Computed values

formula	symmetry	system	method	remark	result	measured
HfMoO4	P2/c	-	HSE06, on the structure from r²SCAN, of the electrons alone, at long wavelengths	-	optical refractive index 2.284; birefringence Δn 0.195	-
layered monoclinic GeSe2	-	-	r²SCAN+D4	-	modulus of elasticity in shear 9 GPa; modulus of elasticity in tension 22 GPa	GeSe2 (amorphous): shear modulus = 11 GPa, Young's modulus = 27.5 GPa
ScNi4Zn	No. 216	-	r2SCAN meta-GGA	-	bandwidth of hyperbolic dispersion 0.00 eV; CIE 1976 a,b chroma 12; CIE 1976 lightness (L*) 83; color coordinate a* 3; b* 12; lowest principal plasma energy 4.03 eV	-
SnV6O12	R-3	-	r2SCAN meta-GGA	the magnetic order is undecided	total magnetic moment per atom 0.53 μ_B/atom	-
Li3Ca2SbO6	No. 12	-	DD-RSH-CAM with spin-orbit coupling	-	calculated bandgap difference (lowest direct − fundamental, DD-RSH-CAM) 0.03 eV	-
Zr2CdTl	No. 65	-	r2SCAN meta-GGA	-	modulus of elasticity in shear 46 GPa; modulus of elasticity in tension 119 GPa	-
Zn3Al2S6	No. 8	-	MPB, on r²SCAN with the gap of HSE06	-	minimum pitch between two waveguides at 1550 nm 2005 nm	-
Cd2SnSiAs4	No. 82	-	HSE06 hybrid DFT	-	enthalpy of formation -0.18 eV/atom	-
InCrF6	R-3	-	HSE06 hybrid DFT	the magnetic order is undecided	total magnetic moment per atom 0.38 μ_B/atom	-
V4C3	No. 65	-	r2SCAN meta-GGA	-	ωp,mid/ωp,max (principal values) 0.80; fraction of incident solar radiation absorbed by a flat surface 42 %; luminous transmittance in daylight (10 nm film) 20 %; localized surface plasmon resonance quality factor −ε1/ε2 at 633 nm 0.00; optical reflectance for 633 nm light 55 %; reflectance difference between polarizations at 633 nm 3 points	-
MgZn4Se5	No. 82	temperature: 300	r²SCAN+rVV10	-	LTC in the direction of easiest heat flow at 300 K from the phonon Boltzmann equation at the r2SCAN level 13.69 W m-1 K-1; isotopically pure average lattice thermal conductivity at 300 K (r2SCAN, BTE) 13.95 W m-1 K-1; four-phonon scattering fraction for heat-carrying modes at 300 K from the Boltzmann transport equation with r2SCAN 14.1 %; thermal-conductivity-weighted median phonon mean free path at 300 K from r2SCAN BTE calculations 242.2 nm; κph,a (300 K, r2SCAN BTE) 13.69 W m-1 K-1; lattice thermal conductivity along the b axis at 300 K (BTE, r2SCAN) 13.69 W m-1 K-1	-
NaVO2F2	No. 13	-	r2SCAN meta-GGA	-	ρ_calc 3.26 g/cm³; energy relative to the most stable decomposition products -27 meV atom⁻¹; E_coh 5.02 eV/atom	-
Ir3Si5	No. 14	-	r2SCAN meta-GGA	-	modulus of elasticity in shear 119 GPa; modulus of elasticity in tension 298 GPa	-
MgHg7Te8	F-43m	-	r²SCAN with spin-orbit coupling	-	signed inversion gap at the r2SCAN level (positive if normal, negative if inverted) -0.36 eV	-
orthorhombic SiSe2	Ibam	-	r²SCAN+rVV10	-	κph,a (300 K, r2SCAN BTE) 0.71 W m-1 K-1; lattice thermal conductivity along the b axis at 300 K (BTE, r2SCAN) 0.81 W m-1 K-1; κL,c(300 K) from DFT (r2SCAN) + phonon BTE 15.14 W m-1 K-1; thermal-conductivity-weighted median phonon mean free path at 300 K from r2SCAN BTE calculations 20.5 nm; isotopically pure average lattice thermal conductivity at 300 K (r2SCAN, BTE) 5.83 W m-1 K-1; four-phonon scattering fraction for heat-carrying modes at 300 K from the Boltzmann transport equation with r2SCAN 18.9 %	-
V4W3Al	No. 47	-	DFT (PBEsol)	-	total magnetic moment per atom 0.00 μ_B/atom	-
Be5Te3Se2	No. 119	-	HSE06 hybrid DFT	-	calculated E_gap 2.66 eV	-
BaSiN2	Cmce	-	r²SCAN+rVV10	-	LTC in the direction of easiest heat flow at 300 K from the phonon Boltzmann equation at the r2SCAN level 10.58 W m-1 K-1	-
Ni5SnSe2	No. 139	gap: HSE06, wavelength: 193, period: 100, width: 30, height: 150	Meep, on PBEsol	-	ER of the wire-grid polarizer (WGP) at 193 nm 24.3 dB; wire grid polarizer transmission (193 nm) 28 %	-
V6Ni16Si7 G-phase	-	-	r2SCAN meta-GGA	-	volume per atom 11.5 Å3/atom	-
Mn3Fe3Ga2	No. 47	-	r²SCAN+DMFT at 600 K with a fixed double counting, paramagnetic, from the conductivity under 0.5 eV	-	DMFT plasma energy from the partial conductivity sum rule with a cutoff of 0.5 eV 4.01 eV	-
Zr4MoN4	No. 87	-	phonons alone in r²SCAN, at 300 K	-	electron MFP at 300 K (r²SCAN, incl. SOC correction if any) 8.4 nm; phonon-limited electrical resistivity at 300 K (r2SCAN, including any spin-orbit correction) 39.79 micro-ohm cm	-
tellurantimony (Sb2Te3)	-	-	an independent-particle absorption spectrum (r²SCAN+rVV10, shifted to G0W0's gap)	-	calculated absorption onset offset E_onset − Eg 0.15 eV	-
MgHfO3	No. 161	-	Boltzmann equation in r²SCAN	-	fractional contribution of intermode tunnelling to κph at T = 300 K from the phonon Boltzmann equation in r2SCAN 2.29 %; lattice thermal conductivity anisotropy ratio κ_max/κ_min at 300 K (BTE, r2SCAN) 1.19; smallest principal value of the lattice thermal conductivity tensor at 300 K calculated with the r²SCAN functional 11.4 W m-1 K-1; mean fractional phonon linewidth at T = 300 K from r²SCAN Boltzmann transport calculations 1.33 %; Tr(κL)/3 at 300 K from DFT (r2SCAN) and the Boltzmann transport equation 12.08 W m-1 K-1	-
Zr6ZnBi2	No. 189	-	r2SCAN meta-GGA	-	enthalpy of formation -0.41 eV/atom	-
ScGe2	Cmcm	(010) surface	r2SCAN meta-GGA	-	specific surface energy 1.28 J/m²	-
Re3Ni4	No. 139	-	r2SCAN meta-GGA	-	volume per atom 12.3 Å3/atom	-
AuCrSe2	R-3m	-	r2SCAN meta-GGA	-	enthalpy of formation -0.56 eV/atom	-
Sc12Co5Al	No. 71	-	r2SCAN meta-GGA	-	total magnetic moment per atom 0.00 μ_B/atom	-
Sr3Sn5	No. 63	-	r2SCAN meta-GGA	-	superconducting gap variation over the Fermi surface (r2SCAN) 25 %; ξ_clean (r²SCAN) 400 nm; defect-free London length λL with the r2SCAN functional 89 nm; electron–phonon coupling constant times mean square phonon energy 61.9 meV²; α²F-weighted log-average phonon energy from r2SCAN 9.3 meV	-
β-B2O3	-	-	DD-RSH-CAM	-	calculated bandgap difference (lowest direct − fundamental, DD-RSH-CAM) 0.19 eV	-
Th4N	No. 221	-	r2SCAN meta-GGA	-	volume per atom 26.3 Å3/atom	-